wurtzite gallium mononitride, complex of a gallium vacancy defect and iron substituting for gallium (VGa–FeGa), charge -3, spin 5/2, about C1 symmetry, nucleus: Ga with 4 N at 1.92 to 1.96 Å, 3.2 Å from the atom with the most spin, the lower in isotropic coupling's size of 2 such by DD-PBE0 on HSE06 geometries (remark: the isotropic part lacks core polarization) -> ⁶⁹Ga isotropic hyperfine coupling 6.84 MHz, ⁶⁹Ga anisotropic hyperfine parameter b (A∥ = a + 2b) 0.91 MHz